crystal & symmetry & method & result & measured \\
\hline
La7CoBr12 & R-3 & r2SCAN+rVV10 & electron effective mass in the ab plane 5.0 m_0; effective electron mass in the c direction 6.3 m_0 & - \\
Sc3Pt2Zn & P-3m1, no. 164 & r²SCAN & Re(ε) at 633 nm -4.1; dielectric loss factor ε″ at 633 nm wavelength 6.4 & - \\
YMnGe & Pnma, no. 62 & r²SCAN & C44 75.4 GPa; C55 55.3 GPa; C66 73.8 GPa & - \\
C4H14Br4N2Pb & P-1, no. 2 & r2SCAN with spin–orbit coupling & magnitude of the valence-band spin splitting 0.00 meV; valence-band linear Rashba/Dresselhaus spin-splitting coefficient 0.00 eV Å; spin-orbit-induced spin splitting in the conduction band 0.00 meV; conduction-band spin-splitting constant α 0.00 eV Å & - \\
Li2Mo4O13 & P-1, no. 2 & r²SCAN & energy above the convex hull 9 meV atom⁻¹; cohesive energy 5.45 eV per atom; density 4.00 g/cm^3 & - \\
Mg2Au4Al3 & Cmce & r²SCAN & interband ε2 at 3 eV 13; interband ε2 at 5 eV 3.8 & - \\
Fe7Si & I4/mmm, no. 139 & r²SCAN & mean atomic volume 11.5 Å³ per atom & - \\
Zr2Cr3Mn & C2/m, no. 12 & r²SCAN & normalized volume derivative of the magnetic moment, (V/M)(dM/dV) 1.50; K 92.4 GPa & - \\
TaNi5Cu2 & I4/mmm, no. 139 & r²SCAN & lightness (L*) 83; CIE 1976 a* coordinate 2; b* 2; C* (CIELAB color) 2 & - \\
K2SiO3 & P2_1/c, no. 14 & r2SCAN shifted to the HSE06 gap & n(0) 1.54; high-frequency dielectric constant ε∞ 2.37; index of refraction at 589 nm 1.55; Δn(λ → ∞) 0.012; birefringence value (Δn) at λ = 589 nm 0.012; Vd 64 & K2SiO3 (phase not stated): refractive index = 1.521 (at 589 nm, middle principal value, 298 K) \\
Cs2PtH4 & P42/mnm & r²SCAN & DOS effective mass md* of the conduction band 4.2 m_0; effective density of states for electrons at T = 300 K 2.2e+20 cm⁻³; energy offset of the second conduction band from the first 0.00 eV; effective hole mass 17 m_0; density-of-states mass md* for holes 14 m_0; hole effective density of states (Nv) at 300 K 1.3e+21 cm⁻³ & - \\
CaAg3In2 & C2/m, no. 12 & r²SCAN & unscreened free-carrier plasma energy ħω_p 4.74 eV; lowest of the three principal unscreened plasma energies 3.62 eV; lowest volume plasmon energy Ep 10.28 eV; negative of the ratio of the real to the imaginary part of the permittivity at 633 nm 0.63; solar absorptance at zero transmittance 29 %; luminous transmittance T_lum for a 10 nm thin film 26 % & - \\
Cs2Li2SiO4 & P-1 & r²SCAN & compression modulus 44 GPa & - \\
KZrSnF7 & Pmna, no. 53 & r²SCAN & formation energy per atom -3.42 eV per atom & - \\
RbAgI4 & C2/m, no. 12 & r2SCAN+rVV10 & formation energy per atom -0.62 eV per atom & - \\
RbScCr2O8 & P-3m1 & r²SCAN & NN Cr–O separation 1.60 angstrom; NN Sc–O separation 2.08 angstrom; NN Rb–O separation 3.04 angstrom & - \\